Task: estimate the PET-OMat-S+D3(BJ) (machine-learned potential) result for K2PbSe2O8 (space group R-3m) (-2.4% biaxial strain in the (11-20) plane).
Answer: cell volume per atom 15.2 A^3/atom

Task: estimate the MACE-MPA-0 (machine-learned potential) result for the Sc-Ti-Ni compound ScTiNi4 (space group F-43m, No. 216).
Answer: cell volume per atom 13.1 A^3/atom

Q: What does r2SCAN+SOC give for CoB2 (cobalt diboride) (space group P63/mmc, No. 194)?
A: The cell volume per atom is 7.6 A^3/atom.

Q: What does vdW-DF2 give for RbClF2 (space group R-3m)?
A: The cell volume per atom is 27.1 A^3/atom.

Task: estimate the r²SCAN result for the Rh-Pd compound RhPd5 (space group P4/mmm, No. 123) (-2% (100) biaxial strain).
Answer: cell volume per atom 14.5 A^3/atom

Task: estimate the r²SCAN result for beryllium mercury cadmium oxide (BeHgCdO3) (space group Imm2, No. 44).
Answer: cell volume per atom 12.6 A^3/atom

Q: What does PBEsol give for the Hf-Zn-Sn compound Hf3Zn2Sn (space group P4/mmm, No. 123)?
A: The cell volume per atom is 18.6 A^3/atom.

Q: What does r²SCAN give for HfTiNb2Ge2 (space group I4mm)?
A: The cell volume per atom is 17.6 A^3/atom.